Calculated properties

1. a-InGaZnO4 (cooling rate 270 K/ps), Zn atom (bonded to 4 O at 1.89 to 2.03 Å), defect-free, melt-quenched sample 6: r2SCAN meta-GGA (remark: such values missed their lab check; a learned potential made the glass) QCC C_Q for Zn-67 -19.6 MHz, quadrupolar asymmetry parameter ηQ 0.80